Calculated properties

With binary-encounter-Bethe (BEB) theory on G0W0 levels//ωB97X-D3(BJ), we obtain for gaseous Ta(SiH3)F4 (name: tetrafluoro(silyl)tantalum) (remark: not checked against measurements) a peak electron-impact total ionization cross section (TICS) of 12.8 Å² and a peak position of the electron-impact ionization cross section of 91 eV. Calculations on gaseous BCl2(OiPr) (name: dichloro(isopropoxy)borane) with binary-encounter-Bethe (BEB) theory on Hartree-Fock orbitals with an ωB97M-V threshold (remark: this method missed its lab check) yield a peak electron-impact total ionization cross section (TICS) of 16.3 Å². With binary-encounter-Bethe (BEB) theory on G0W0 levels//ωB97X-D3(BJ), we obtain for gaseous Ge2 (name: digermanium) (remark: this method missed its lab check) a peak electron-impact total ionization cross section (TICS) of 9.57 Å². Calculations on gaseous Ru(tBu-dad) (name: (1,4-di-tert-butyl-1,4-diazabutadiene)ruthenium) with binary-encounter-Bethe (BEB) theory on G0W0 levels//ωB97X-D3(BJ) (remark: not checked against measurements; a ground state's spin is unsure) yield a peak electron-impact total ionization cross section (TICS) of 43.2 Å² and a peak position of the electron-impact ionization cross section of 70 eV. Calculations on gaseous GeMe3(StBu) (name: (tert-butanethiolato)trimethylgermane) with binary-encounter-Bethe (BEB) theory on Hartree-Fock orbitals with an ωB97M-V threshold (remark: this method missed its lab check) yield a peak electron-impact total ionization cross section (TICS) of 26.4 Å². Calculations on gaseous HfBr2 (name: hafnium dibromide) with binary-encounter-Bethe (BEB) theory on G0W0 levels//ωB97X-D3(BJ) (remark: not checked against measurements; spin-contaminated) yield a peak electron-impact total ionization cross section (TICS) of 14.0 Å² and a peak position of the electron-impact ionization cross section of 58 eV. With binary-encounter-Bethe (BEB) theory on G0W0 levels//ωB97X-D3(BJ), we obtain for gaseous CH2SiH3 (name: silylmethyl radical) (remark: this method missed its lab check) a peak electron-impact total ionization cross section (TICS) of 7.44 Å². Calculations on gaseous RhCp(PH3) (name: (cyclopentadienyl)(phosphine)rhodium) with binary-encounter-Bethe (BEB) theory on G0W0 levels//ωB97X-D3(BJ) (remark: not checked against measurements; a ground state's spin is unsure) yield a peak electron-impact total ionization cross section (TICS) of 25.8 Å² and a peak position of the electron-impact ionization cross section of 68 eV. With binary-encounter-Bethe (BEB) theory on Hartree-Fock orbitals with an ωB97M-V threshold, we obtain for gaseous P(NMe2) (name: (dimethylamido)phosphorus) (remark: this method missed its lab check) a peak electron-impact total ionization cross section (TICS) of 11.8 Å². With binary-encounter-Bethe (BEB) theory on Hartree-Fock orbitals with an ωB97M-V threshold, we obtain for gaseous BF3(NCMe) (name: (acetonitrile)trifluoroboron) (remark: this method missed its lab check; its ionization threshold is unsure) a peak electron-impact total ionization cross section (TICS) of 9.61 Å². Calculations on gaseous MgMe(NH2) (name: amido(methyl)magnesium) with binary-encounter-Bethe (BEB) theory on Hartree-Fock orbitals with an ωB97M-V threshold (remark: this method missed its lab check) yield a peak electron-impact total ionization cross section (TICS) of 8.94 Å². With binary-encounter-Bethe (BEB) theory on Hartree-Fock orbitals with an ωB97M-V threshold, we obtain for gaseous SiMe2I2 (name: diiododimethylsilane) (remark: this method missed its lab check) a peak electron-impact total ionization cross section (TICS) of 18.9 Å². With binary-encounter-Bethe (BEB) theory on Hartree-Fock orbitals with an ωB97M-V threshold, we obtain for gaseous Br2 (name: bromine) (remark: this method missed its lab check) a peak electron-impact total ionization cross section (TICS) of 8.06 Å². Calculations on gaseous VCp(OH) (name: (cyclopentadienyl)(hydroxo)vanadium) with binary-encounter-Bethe (BEB) theory on Hartree-Fock orbitals with an ωB97M-V threshold (remark: not checked against measurements) yield a peak electron-impact total ionization cross section (TICS) of 16.0 Å² and a peak position of the electron-impact ionization cross section of 78 eV. With binary-encounter-Bethe (BEB) theory on G0W0 levels//ωB97X-D3(BJ), we obtain for gaseous SiBr3 (name: tribromosilyl radical) (remark: this method missed its lab check) a peak electron-impact total ionization cross section (TICS) of 15.9 Å². Calculations on gaseous PH2Ph (name: phenylphosphine) with binary-encounter-Bethe (BEB) theory on G0W0 levels//ωB97X-D3(BJ) (remark: this method missed its lab check) yield a peak electron-impact total ionization cross section (TICS) of 18.5 Å². With binary-encounter-Bethe (BEB) theory on Hartree-Fock orbitals with an ωB97M-V threshold, we obtain for gaseous GaH2(OH) (name: dihydrido(hydroxo)gallium) (remark: this method missed its lab check) a peak electron-impact total ionization cross section (TICS) of 5.41 Å². Calculations on gaseous WCp(NO) (name: (cyclopentadienyl)(nitrosyl)tungsten) with binary-encounter-Bethe (BEB) theory on G0W0 levels//ωB97X-D3(BJ) (remark: not checked against measurements; a ground state's spin is unsure; spin-contaminated) yield a peak electron-impact total ionization cross section (TICS) of 22.3 Å² and a peak position of the electron-impact ionization cross section of 72 eV. With binary-encounter-Bethe (BEB) theory on Hartree-Fock orbitals with an ωB97M-V threshold, we obtain for gaseous GaCl2(NEtMe) (name: dichloro(ethylmethylamido)gallium) (remark: this method missed its lab check) a peak electron-impact total ionization cross section (TICS) of 18.5 Å². Calculations on gaseous MoCpCl (name: chloro(cyclopentadienyl)molybdenum) with binary-encounter-Bethe (BEB) theory on G0W0 levels//ωB97X-D3(BJ) (remark: not checked against measurements) yield a peak electron-impact total ionization cross section (TICS) of 22.0 Å² and a peak position of the electron-impact ionization cross section of 68 eV. Calculations on gaseous SiCl2(NH3) (name: amminedichlorosilicon) with binary-encounter-Bethe (BEB) theory on G0W0 levels//ωB97X-D3(BJ) (remark: this method missed its lab check) yield a peak electron-impact total ionization cross section (TICS) of 14.2 Å². With binary-encounter-Bethe (BEB) theory on Hartree-Fock orbitals with an ωB97M-V threshold, we obtain for gaseous Mg(NH2)(OtBu) (name: amido(tert-butoxo)magnesium) (remark: this method missed its lab check) a peak electron-impact total ionization cross section (TICS) of 17.4 Å². Calculations on gaseous BaI (name: barium monoiodide) with binary-encounter-Bethe (BEB) theory on G0W0 levels//ωB97X-D3(BJ) (remark: this method missed its lab check; too low, as an outer core shell is left out) yield a peak electron-impact total ionization cross section (TICS) of 13.3 Å². Calculations on gaseous GeCl3(hfac) (name: trichloro(hexafluoroacetylacetonato)germane) with binary-encounter-Bethe (BEB) theory on G0W0 levels//ωB97X-D3(BJ) (remark: this method missed its lab check) yield a peak electron-impact total ionization cross section (TICS) of 29.3 Å². Calculations on gaseous MgCp(NHtBu) (name: (tert-butylamido)(cyclopentadienyl)magnesium) with binary-encounter-Bethe (BEB) theory on Hartree-Fock orbitals with an ωB97M-V threshold (remark: this method missed its lab check) yield a peak electron-impact total ionization cross section (TICS) of 26.6 Å². With binary-encounter-Bethe (BEB) theory on Hartree-Fock orbitals with an ωB97M-V threshold, we obtain for gaseous GeCl2(NHMe2) (name: dichloro(dimethylamine)germanium) (remark: this method missed its lab check) a peak electron-impact total ionization cross section (TICS) of 17.4 Å². Calculations on gaseous SiMe3(OH) (name: hydroxytrimethylsilane) with binary-encounter-Bethe (BEB) theory on Hartree-Fock orbitals with an ωB97M-V threshold (remark: this method missed its lab check) yield a peak electron-impact total ionization cross section (TICS) of 13.3 Å². With binary-encounter-Bethe (BEB) theory on G0W0 levels//ωB97X-D3(BJ), we obtain for gaseous Si(OMe)3(StBu) (name: (tert-butanethiolato)trimethoxysilane) (remark: this method missed its lab check) a peak electron-impact total ionization cross section (TICS) of 32.8 Å². Calculations on gaseous NbCl4(OSiMe3) (name: tetrachloro(trimethylsiloxo)niobium) with binary-encounter-Bethe (BEB) theory on G0W0 levels//ωB97X-D3(BJ) (remark: not checked against measurements) yield a peak electron-impact total ionization cross section (TICS) of 32.3 Å² and a peak position of the electron-impact ionization cross section of 71 eV. Calculations on gaseous ZrF3(OH) (name: trifluoro(hydroxo)zirconium) with binary-encounter-Bethe (BEB) theory on G0W0 levels//ωB97X-D3(BJ) (remark: not checked against measurements) yield a peak electron-impact total ionization cross section (TICS) of 9.34 Å² and a peak position of the electron-impact ionization cross section of 108 eV. Calculations on gaseous Ir(O2CH) (name: (formato)iridium) with binary-encounter-Bethe (BEB) theory on G0W0 levels//ωB97X-D3(BJ) (remark: not checked against measurements; a ground state's spin is unsure) yield a peak electron-impact total ionization cross section (TICS) of 13.1 Å² and a peak position of the electron-impact ionization cross section of 78 eV. With binary-encounter-Bethe (BEB) theory on G0W0 levels//ωB97X-D3(BJ), we obtain for gaseous 4-MeOC6H4NH2 (name: 4-methoxyaniline) (remark: this method missed its lab check) a peak electron-impact total ionization cross section (TICS) of 21.4 Å².